First-principles data

formula; space group; system; method; remark; segregation energy at the site closest to the fault plane (negative = bound) [eV]
Ru; P63/mmc; Ga on Ru's site at the top of the slip by 1/3[1-100] on (0001); PBEsol on r²SCAN geometries; "not checked against measurements; the reference site may not be converged"; -0.599
hexagonal SiC; P6_3mc; S_Si at a single Shockley stacking fault (1SSF) of type (4,2) on (0001), polytype 6H, Zhdanov numbers along the outward normal of the Si face, net charge 0; HSE06 on r²SCAN geometries; "not checked against measurements; a lower structure may be missing"; -0.043